{"compound": "FeBi2ScO6", "space_group": "R3, #146", "system": "point defect Fe_Bi (q = 0) (site 1 of 2), 30-atom host supercell", "method": "DFT-PBE", "M_tot per cell [μB]": 20, "largest on-site spin moment [μB]": 3.976}